DFT results

At the r²SCAN+rVV10 level, Ba4P4Sn (P4_2/nmc) shows a ΔE_f of -1.11 eV per atom.
According to DFT (r2SCAN), B4NbV (Immm) has a ΔE_f of -0.73 eV per atom.
At the DFT (r2SCAN) level, FeRuVZn (F-43m) shows a ΔE_f of -0.11 eV per atom.
At the DFT (r2SCAN) level, Ag6PdPt2 (C2/m) shows a ΔE_f of 0.00 eV per atom.
According to DFT (r2SCAN), F5LiTi (C2/c) has a ΔE_f of -3.54 eV per atom.
At the DFT (r2SCAN) level, CdO6SnTe (P321) shows a ΔE_f of -1.45 eV per atom.
At the r²SCAN+U level, F6K2Mn (P6_3mc) shows a ΔE_f of -2.94 eV per atom.
According to DFT (r2SCAN), AlFeHf4 (P4/mcc) has a ΔE_f of -0.15 eV per atom.
At the r²SCAN+U level, AgBr8Tl2U (P2/m) shows a ΔE_f of -1.07 eV per atom.
According to DFT (r2SCAN), In2IrPd (P4/mmm) has a ΔE_f of -0.34 eV per atom.
According to DFT (r2SCAN), Hf3Nb2Sn3 (P6_3/mcm) has a ΔE_f of -0.39 eV per atom.
According to DFT (r2SCAN), AuGaY2 (Amm2) has a ΔE_f of -0.83 eV per atom.
At the DFT (r2SCAN) level, Ru6ScTi5 (Immm) shows a ΔE_f of -0.81 eV per atom.
According to DFT (r2SCAN), Cl6Cu3K (C2/m) has a ΔE_f of -1.00 eV per atom.
At the r²SCAN+rVV10 level, Rb2BeMnS4 (Fddd) shows a ΔE_f of -1.13 eV per atom.
According to DFT (r2SCAN), CrMn2Nb3 (P4/mmm) has a ΔE_f of 0.07 eV per atom.